Within PBEsol, CuZn in Pmmn is found to have a bulk elastic modulus of 132 GPa. When CuZn (Pm-3m) is measured, the bulk modulus is 116 GPa.
Within MACE-MPA-0 (machine-learned potential), Cd5 Mg1 S3 Te3 in Cm is found to have a bulk elastic modulus of 40 GPa.
Ag2InAlSSe3 in P1 was studied in PET-OMAD-S (machine-learned potential), where its bulk elastic modulus equals 53 GPa.
Within PET-OMat-S (machine-learned potential), La3YAu4Si4 in C2/m is found to have a bulk elastic modulus of 87 GPa.
Mn1 Pb1 Sc1 in P4/nmm was studied in LDA, where its bulk elastic modulus equals 97 GPa.
Within r2SCAN, Cd4 S3 Se3 Sn2 in Cm is found to have a bulk elastic modulus of 63 GPa.
elpasolite Cs$_2$KGaF$_6$ was studied in r2SCAN, where its bulk elastic modulus equals 39 GPa.
Sc4PtNi2Al in R-3m was studied in PBEsol, where its bulk elastic modulus equals 113 GPa.
Within PET-MAD-S 1.6+D3(BJ) (machine-learned potential), Bi2 S1 Sb2 Te5 in P2/m is found to have a bulk elastic modulus of 30 GPa.
Ga1 Ni1 O6 Sn2 in R3 was studied in CHGNet 0.3.0 (machine-learned potential), where its bulk elastic modulus equals 112 GPa.
Within HSE06+D3(BJ), Bi2 Se4 Sr3 Te2 in R-3m is found to have a bulk elastic modulus of 46 GPa.
Within r2SCAN, Fe5 Ti4 Zr1 in P4/mmm (external pressure of 6 GPa) is found to have a bulk elastic modulus of 219 GPa.